compound  symmetry  case  expt.  method  result
silica  Imma, No. 74  (100)-plane biaxial strain: -0.8%  unstrained SiO2 (amorphous, fused silica): band gap = 9.0 eV (298 K)  HSE06@PBE  calculated band gap 7.16 eV
MoWS3Se  P3m1  -  -  PBE+D3(BJ)  calculated smallest direct gap 1.423 eV
cotunnite-type calcium hydride  -  (010)-plane biaxial strain: -1.6%  -  PBE  energy relative to the unstrained cell 1.936 meV/atom; mean in-plane stress, positive in tension -1.646 GPa
rock salt aluminum antimonide  Fm3̄m, No. 225  -  -  AM05  density of states within about 0.2 eV of the Fermi level 0.558 states/eV per atom; mean Fermi velocity 8.868 10⁵ m/s